First-principles data

With r²SCAN+rVV10//rev-vdW-DF2, we obtain for adsorbed C2H5 on Al/Cu-terminated η2-CuAl(001), axes b < c < a (1.23 nm² surface supercell) (remark: not checked against measurements) a mean formation energy per adsorbate (0.8 per nm², against CH4(g) and H2(g)) of 0.77 eV, a mean formation energy per adsorbate (2.4 per nm², against CH4(g) and H2(g)) of 0.84 eV, a mean formation energy per adsorbate (3.2 per nm², against CH4(g) and H2(g)) of 0.85 eV, a mean formation energy per adsorbate (4.1 per nm², against CH4(g) and H2(g)) of 0.86 eV, a mean formation energy per adsorbate (4.9 per nm², against CH4(g) and H2(g)) of 0.95 eV and a mean formation energy per adsorbate (5.7 per nm², against CH4(g) and H2(g)) of 1.04 eV.
With optB88-vdW//rev-vdW-DF2, we obtain for F/Rh(100) adlayer system with atomic F (1.16 nm² surface supercell) (remark: a forced packing, past saturation) a mean formation energy per adsorbate (18.9 per nm², against F2(g)) of -1.93 eV.